Calculated properties

- Si30B8O72 model of borosilicate glass with four B for every 15 Si, one CO2 molecule, static geometry at the minimum-energy site of one simulation cell, centre 2.8 Å from the closest atom of the guest-free glass, closest contact C···O = 2.84 Å: r2SCAN+rVV10 (remark: the glass is a bond-switching model) total Bader charge of the molecule -0.03 e, maximum bond length in the molecule 1.172 Å, largest shift in position of a host atom 0.09 Å, strain energy stored in the glass 0.02 eV
- GeS2 glass, one Cl2 molecule, static geometry at the minimum-energy site of one simulation cell, centre 3.49 Å from the closest atom of the guest-free glass, closest contact Cl···S = 2.54 Å: r2SCAN+rVV10 (remark: a learned potential made the glass; for the intact gas, which may also react with the glass) total Bader charge of the molecule -0.29 e, intramolecular bond distance 2.153 Å, largest shift in position of a host atom 0.22 Å, strain energy stored in the glass 0.10 eV
- amorphous CaMgSi2O6, one N2 molecule, at one cell's lowest site, centred 2.71 Å from the nearest atom of the undisturbed glass, closest contact N to Mg 2.64 Å, at rest: r2SCAN+rVV10 (remark: a learned potential made the glass) total Bader charge of the molecule -0.03 e, intramolecular bond distance 1.110 Å, largest shift in position of a host atom 0.14 Å, strain energy stored in the glass 0.04 eV
- As2Se3 glass, one CH4 molecule, static geometry at the minimum-energy site of one simulation cell, centre 2.63 Å from the closest atom of the guest-free glass, closest contact H···Se = 2.70 Å: r2SCAN+rVV10 (remark: a learned potential made the glass) total Bader charge of the molecule -0.04 e, maximum bond length in the molecule 1.094 Å, largest shift in position of a host atom 0.85 Å, strain energy stored in the glass 0.16 eV